Sc2Ni11AuIn2 (I4/mmm) by PBEsol -> ΔEf -0.27 eV atom⁻¹